Calculations on Ba2LaCoO [C2/m] with r2SCAN meta-GGA yield a total magnetic moment per atom of 0.29 μB per atom.
With DFT (PBE), we obtain for Ca₂Cu₂La₇Sb₉ [P3̄] a total magnetic moment per atom of 0.00 μB per atom.